Compound	System	Theory	d_min(O–Ru), adsorbate O to surface Ru [Å]	d_min(C–Ru), adsorbate C to surface Ru [Å]	O–C bond distance in the adsorbate [Å]
CO2 adsorbed on the Ru(0001) surface precovered with 5.9 × 10^14 CO/cm²	supercell area of 1.02 nm²	rev-vdW-DF2	2.15	2.06	1.29